{"formula": "CH2CCHCH adsorbed on Si-terminated PtSi(011) (axes b < a < c)", "xc": "RPBE//rev-vdW-DF2", "remark": "the same calculation in rev-vdW-DF2 missed its lab check", "formation energy (reference species: CH4(g), H2(g)) [eV]": 4.76}